SrSnSe2 [Cm] by PET-OMAD-S (machine-learned potential) (remark: without LO-TO splitting) -> highest phonon wavenumber at q = 0 (without LO–TO splitting) 160 1/cm
LaPtAuIn [R3m] by r2SCAN+SOC -> density of electronic states g(E) within roughly 0.2 eV on either side of the Fermi level 0.521 states/eV per atom, average Fermi velocity 5.936 10⁵ m/s
LiC2O2 [C2/m], +2% biaxial strain in the (010) plane by HSE06 hybrid DFT -> volume per atom 12 Å³ per atom
strontium orthosilicate [P2_1/m] by MACE-MPA-0 (machine-learned potential) -> bulk modulus B 58 GPa
Mg2Hg2Se3Te [P3m1], (0001) in-plane biaxial strain of +1% by r2SCAN meta-GGA -> E(ε) − E(0) 1.431 meV per atom, average in-plane stress (tensile positive) 0.766 GPa
Mo5Nb3 [P4/mmm] by HSE06 hybrid DFT (remark: doubtful: it includes the strain energy of another functional's geometry) -> formation energy from the elements -0.1 eV/atom
Ag3VS3Se [R3m] by r2SCAN+SOC -> volume per atom 27 Å³ per atom
YW5 [P2/m] by HSE06 hybrid DFT -> density of electronic states g(E) within roughly 0.4 eV on either side of the Fermi level 0.511 states/eV per atom
Zr2PdN [R3m] by HSE06 hybrid DFT -> formation energy from the elements -1.2 eV/atom
Ga7P2Bi4Sb [R3m] by MACE-MPA-0 (machine-learned potential) (remark: without LO-TO splitting) -> highest phonon wavenumber at q = 0 (without LO–TO splitting) 341 1/cm
Hf2MoIn [P4/mmm], P = 6 GPa by r2SCAN meta-GGA (remark: without LO-TO splitting) -> highest phonon wavenumber at q = 0 (without LO–TO splitting) 208 1/cm
BaSr2NiO4 [C2/c] by HSE06 hybrid DFT -> volume per atom 17 Å³ per atom
mercury(II) molybdate [C2/c], uniaxial [100] strain of +0.8% by WC -> E(ε) − E(0) 0.349 meV per atom, longitudinal stress in uniaxial tension (+) or compression (−) 1.063 GPa
MoZn2Al [P4/mmm] by HISS+SOC -> density of electronic states g(E) within roughly 0.2 eV on either side of the Fermi level 0.332 states/eV per atom, average Fermi velocity 5.981 10⁵ m/s
Ti4TaRh3 [P4/mmm] by BLYP -> density of electronic states g(E) within roughly 0.2 eV on either side of the Fermi level 1.062 states/eV per atom
Ba2GeS2Se2 [P21/m] by DFT (PBEsol) -> average ε∞ 5.815, n∞ (orientational average) 2.411
LaFe2C2 [I4/mmm] by MS1 -> volume per atom 12 Å³ per atom
TaAgGe2 [P4/nmm] by LDA (VWN) -> density of electronic states g(E) within roughly 0.2 eV on either side of the Fermi level 0.341 states/eV per atom
Hf2CoZnGe2 [P3m1] by r2SCAN meta-GGA -> c-axis resistivity scaling figure of merit (ρ0λ) 28.92 10⁻¹⁶ Ω m²
Nb3B4 [Immm], -1.6% biaxial strain in the (100) plane by r2SCAN meta-GGA -> min. optical phonon freq. at Γ (imag. as negative) 199.5 1/cm
Zn5InTe [P4/mmm] by DFT (PBEsol) (remark: without LO-TO splitting) -> highest phonon wavenumber at q = 0 (without LO–TO splitting) 162 1/cm
Rb2SCl6 [Fm-3m], constrained to the Rb2SeCl6 lattice by r2SCAN meta-GGA -> calculated band-gap energy 2.4 eV
MgTe [Cm] by DFT (PBEsol) -> average ε∞ 5.601, n∞ (orientational average) 2.367
SrZn2Ge2 [C2/m] by vdW-DF-cx (remark: doubtful: it includes the strain energy of another functional's geometry) -> formation energy from the elements -0.4 eV/atom